DFT results

According to r2SCAN, an O atom (bonded to 2 Ga and 2 Zn; 3.15 Å from the defect) at an O vacancy (charge +2; the missing O was bonded to 2 Ga and 1 Zn; nearest metals Zn at 2.2 Å, Ga at 2.9 Å, Ga at 3.4 Å, Ga at 3.4 Å and Zn at 3.4 Å) in amorphous Ga-Zn-O with Ga:Zn = 2:1 (remark: such values missed their lab check; a learned potential made the glass; includes a lasting rearrangement of the glass) has a NQCC C_Q for ¹⁷O of 2.76 MHz and an electric-field-gradient (EFG) asymmetry η of 0.80.